First-principles data

r2SCAN gives a hydrogen–calcium defect pair (H_{i}–Ca_{Ga}) in monoclinic Ga2O3 (charge state 0, at the Ga site coordinated by 6 O at 1.94–2.07 Å) (remark: such values missed their lab check) an initial-state chemical shift of the oxygen 1s binding energy for one atom 0.9 Å from the centre of the defect, referenced to the perfect lattice of 1.13 eV, an initial-state chemical shift of the oxygen 1s binding energy for one atom 2.5 Å from the centre of the defect, referenced to the perfect lattice of -0.55 eV, an initial-state chemical shift of the oxygen 1s binding energy for one atom 2.6 Å from the centre of the defect, referenced to the perfect lattice of -0.29 eV, an initial-state chemical shift of the oxygen 1s binding energy for one atom 2.8 Å from the centre of the defect, referenced to the perfect lattice of 0.02 eV, an initial-state chemical shift of the oxygen 1s binding energy for one atom 3.0 Å from the centre of the defect, referenced to the perfect lattice of -0.81 eV and an oxygen 1s initial-state core-level shift (CLS) in binding energy with respect to the pristine crystal, for the one atom with the lower value among 2 inequivalent types 3.1 Å from the center of the defect of -0.86 eV.